Computed values

Q: What does DFT-r2SCAN give for a Zn atom (bonded to 4 O; 3.89 Å from the defect) at interstitial H (charge -1; as H on metal; nearest metals Zn at 1.6 Å, In at 2.0 Å, In at 3.3 Å, In at 3.3 Å and Zn at 3.4 Å) in a-InGaZnO (In:Ga:Zn = 5:1:6) (remark: such values missed their lab check; a learned potential made the glass; usually not the lowest form at this charge; the sign means little, as η is near 1)?
A: The C_Q (e²qQ/h) of ⁶⁷Zn is 21.3 MHz and the electric field gradient asymmetry parameter is 0.98.

Task: estimate the DFT-PBEsol result for a single W adatom on Rh(111) under 1.5% of biaxial tension (remark: the same calculation in r2SCAN+rVV10 missed its lab check on metal adatoms).
Answer: energy change on adsorbing an isolated atom on the surface (negative if bound) -7.455 eV

Task: estimate the RPBE on rescaled r2SCAN geometries result for the Al_Ru + O_i defect complex in Ru (ruthenium) in No. 194 (separated by 3.15 Å, 2 host atoms adjacent to both, 4 Ru around O, 96-site supercell) (remark: not checked against measurements; may not be converged with the k-mesh).
Answer: binding energy Eb (positive values indicate an attractive interaction) 0.041 eV

Q: What does ωB97M-V//ωB97X-D3(BJ) give for the gas-phase dissociative ionization e⁻ + RuH(hfac)(CO)2 → Ru(hfac)(CO)2 + H⁺ + 2 e⁻ (hfac: hexafluoroacetylacetonato) (remark: not checked against measurements)?
A: The thermodynamic threshold energy at 0 K is 16.24 eV.

Q: What does harmonic transition-state theory on RPBE//rev-vdW-DF2 give for the dissociation of adsorbed TiCl₄ into adsorbed TiCl₃ and Cl on the Si-terminated C54-TiSi₂(111) surface precovered with 3.7 N(CH₃)₂/nm² (supercell area of 1.36 nm²) (remark: the surface itself rearranges; the layer rearranges into a higher form than its reference, and a lower one may exist; may be too fast, as any rise to the separated fragments isn't counted)?
A: The 200 °C forward rate constant, log10(k/s⁻¹) is -17.9, the 300 °C forward rate constant, log10(k/s⁻¹) is -12.9, the 400 °C forward rate constant, log10(k/s⁻¹) is -9.3 and the log10(sr) at 300 °C, with sr the reactive sticking coefficient without blocking by the layer is -28.3.

Q: What does PBEsol on r2SCAN geometries give for diffusion of interstitial iridium in W (tungsten) in No. 223 (remark: not checked against measurements; activation energies built on it missed their lab check)?
A: The migration barrier in all three dimensions is 0.47 eV.

Task: estimate the r2SCAN+rVV10 result for the band of the Si-O stretch of OH bonded to Si (one mode per cell) at the reacting site after the step O-MoCl4* + H2S → O-MoCl3(SH)* + HCl (earlier: MoCl5 binds at O-H and loses Cl as HCl) on α-cristobalite SiO2(101) with 4.9 single silanols per nm² (1.6 nm² cell) (remark: the product may have lower forms).
Answer: average bond length for the stretching mode 1.629 Å, Cartesian harmonic force constant k coupling the two atoms along their bond 26.3 eV/Å² and assigned motion's contribution to the vibrational band 69 %

Task: estimate the optB88-vdW//rev-vdW-DF2 result for atomic Si adsorbed on Si-terminated Mo3Si(110) precovered with 17.7 Si per nm² (supercell area of 1.35 nm²) (remark: the same calculation in rev-vdW-DF2 missed its lab check on clean surfaces; the surface itself rearranges; the search may have missed a lower arrangement of the layer).
Answer: reaction energy of formation from gaseous SiH₄ and gaseous H₂ -0.05 eV and adsorption energy relative to that on the clean surface (positive = destabilized) 0.33 eV